Simulation summary

1. chalcopyrite copper gallium diselenide, (110) surface plane, 5.9 Å film: PBEsol calculated Eg 0.59 eV; vs measured: bulk CuGaSe2 (chalcopyrite, I-42d): band gap = 1.65 eV (298 K)